crystal; system; theory; remark; result
a Ga vacancy with added 3 H near the interface of amorphous SiO2 on amorphous InGaZnO4 (model 2); 2.4 Å into the amorphous InGaZnO4 from interface 1; HISS; "one site in one model; includes a wider rearrangement of the stack; an unsure charge correction; not checked against measurements"; total detachment energy of 3 H to free atoms, Fermi level at the valence band edge of amorphous InGaZnO4 16.97 eV
indium vacancy with 3 incorporated hydrogen atoms near the interface of amorphous HfO2 on amorphous In3GaZn2O8; z = 3.2 Å into amorphous In3GaZn2O8, with z = 0 at interface 1; r2SCAN; "one site in one model; not checked against measurements"; "total binding energy with respect to 3 isolated H atoms (positive = stable), Fermi level at the middle of the a-In3GaZn2O8 band gap 13.05 eV; −ΔE for the capture of 3 free H atoms, EF at the CBM of a-In3GaZn2O8 11.65 eV"
Si vacancy with added 3 H near the interface of HfO2/SiO2 on Si0.75Ge0.25(001) strained to Si; d = 3.1 Å into Si0.75Ge0.25, measured from interface 1 (SiO2 on the upper (001) face of Si0.75Ge0.25); r2SCAN; "one site in one model; the defect moves or rebonds away from this site; an unsure charge correction; not checked against measurements"; "binding energy (positive if bound) relative to 3 free H atoms (Fermi level at the VBM of Si0.75Ge0.25) 6.29 eV; binding energy (positive if bound) relative to 3 free H atoms (Fermi level at mid-gap of Si0.75Ge0.25) 5.15 eV; binding energy (positive if bound) relative to 3 free H atoms (Fermi level at the CBM of Si0.75Ge0.25) 4.10 eV"